Computed values

| Crystal | Symmetry | System | Theory | Remark | Magnetization M [Bohr magnetons per atom] |
|---|---|---|---|---|---|
| TiPt2Se4Te2 | P-3m1 | - | DFT (LDA) | - | 0.0 |
| Lu2CrAuC | P4/mmm | at 4 GPa | r2SCAN+SOC | - | 0.5 |
| barium lanthanum ruthenium oxide (Ba2LaRuO6) | R-3, #148 | - | PBEsol+SOC | not the ground state | 0.3 |
| titanium manganese telluride (TiMnTe4) | P-3m1, #164 | at 2 GPa | PBEsol+SOC | - | 0.5 |